Within DFT (LDA), ScIn2N3 (P-3m1) (remark: doubtful: it includes the strain energy of another functional's geometry) is found to have an enthalpy of formation of -0.7 eV atom⁻¹.

Within OFR2, a neutral Pt monovacancy ($\mathrm{V_{Pt}}$) (next to 12 Pt) in MoPt$_3$ (#123) (Mo-rich case, periodic cell with 36 atoms) (remark: doubtful: it includes the strain energy of another functional's geometry) is found to have an energy of formation of 1.1 eV.

Within DFT-HSE06, SrCoSeO$_6$ (#149) is found to have a highest spin magnetic moment among all atomic sites of 0.525 Bohr magnetons.

ZrMn$_2$V (#123) was studied in DFT-PBEsol, where its volume equals 13 Å^3/atom.

Within vdW-DF-cx, a (101)-oriented InGaTe$_2$ surface (#140) (13.0 Å thick) (remark: doubtful: it includes the strain energy of another functional's geometry) is found to have a γ$_{surf}$ of 0.5 J/m^2.

Within DFT-HSE06, Zr$_2$NiSi$_2$ (#12) is found to have a DOS within ~0.2 eV of E$_F$ of 0.437 states/eV per atom.

Neutral H in an interstitial position ($\mathrm{H_{i}}$) in Sr$_6$AgIn (#12) (32-atom host supercell) was studied in DFT-HSE06, where its DOS within ~0.4 eV of E$_F$ equals 0.777 states/eV per atom.

Within r2SCAN+rVV10, a substitutional Ru impurity at the Bi site ($\mathrm{Ru_{Bi}}$) in mullite-type Bi$_2$Al$_4$O$_9$ (1 of 4 replaced) is found to have a total magnetization of the cell of 1 Bohr magnetons and a highest spin magnetic moment among all atomic sites of 0.655 Bohr magnetons.

a (11$\bar{2}$0)-oriented Cs$_2$Y$_2$S$_3$Te surface (#156) (6.2 Å thick) was studied in DFT-HSE06, where its computed band gap equals 2.4 eV.

A substitutional As impurity at the Se site ($\mathrm{As_{Se}}$) in Cu$_2$PdGeSe$_4$ (#121) (1 of 16 replaced) was studied in DFT-r2SCAN, where its energy of substitution equals 0.5 eV.

Within DFT-PBEsol, a substitutional Cs impurity at the K site ($\mathrm{Cs_{K}}$) in cubic KTaO$_3$ (1 of 8 replaced) (remark: doubtful) is found to have an energy of substitution of 1.3 eV.

Within DFT-r2SCAN, MgCd$_3$Pt$_6$Si$_2$ (#160) is found to have an enthalpy of formation of -0.6 eV atom⁻¹.

Within DFT-HSE06, the (11-20) surface of Ni2AgIn2 (P-3m1) (8.6 Å film) is found to have a work function φ of 4.4 eV.

Within DFT-HSE06, a (110)-oriented Ta$_3$In surface (#123) (4.8 Å thick) is found to have a computed band gap of 0.0 eV.

Within DFT-r2SCAN, a (100)-oriented Cd$_3$Zn$_2$SeTe$_4$ surface (#119) (6.6 Å thick) is found to have a γ$_{surf}$ of 0.3 J/m^2.

A substitutional Mn impurity at the Cu site ($\mathrm{Mn_{Cu}}$) in TiCu$_3$ (#194) (1 of 18 replaced) was studied in HISS, where its DOS within ~0.4 eV of E$_F$ equals 0.513 states/eV per atom.

Within HSEsol, a substitutional Zr impurity at the Sr site ($\mathrm{Zr_{Sr}}$) in SrZn$_5$ (#191) (1 of 6 replaced) is found to have a DOS within ~0.4 eV of E$_F$ of 0.324 states/eV per atom.

A substitutional Ru impurity at the Co site ($\mathrm{Ru_{Co}}$) in Ti$_2$Co$_6$B (#225) (1 of 24 replaced) was studied in DFT-PBEsol, where its DOS within ~0.4 eV of E$_F$ equals 0.800 states/eV per atom, its total magnetization of the cell equals 0.000 Bohr magnetons and its highest spin magnetic moment among all atomic sites equals 0.000 Bohr magnetons.

Within DFT-HSE06, a (100)-oriented PdCuAsO surface (#129) (7.8 Å thick) is found to have a work function φ of 5.1 eV.

A (10$\bar{1}$0) slab of Hf$_3$RhPd$_2$Al$_3$ (~12 Å thick, indexed on the ordered crystal's axes) was studied in DFT (LDA), where its work function φ equals 4.2 eV.

Within DFT-r2SCAN, Na$_3$BrI$_2$ (#71) is found to have an a-axis lattice constant of 4.444 Å, a unit-cell parameter b of 6.318 Å and a c of 13.37 Å.

Within SevenNet-l3i5 (machine-learned potential), a substitutional Sr impurity at the Gd site ($\mathrm{Sr_{Gd}}$) in Gd$_2$Ti$_2$O$_7$ (#227) (1 of 8 replaced) is found to have an energy of substitution of 2.9 eV.

Within DFT-HSE06, a neutral Ge monovacancy ($\mathrm{V_{Ge}}$) (next to 3 Si and 1 Sn) in Si$_7$Ge$_3$Sn$_4$ (#1) (28-atom host supercell, chemical potentials taken from the elemental phases) (remark: doubtful: it includes the strain energy of another functional's geometry) is found to have an energy of formation of 1.4 eV.

Within vdW-DF2, a (10$\bar{1}$0)-oriented Hf$_2$Mn$_3$Fe surface (#194) (4.2 Å thick) is found to have a work function φ of 3.5 eV.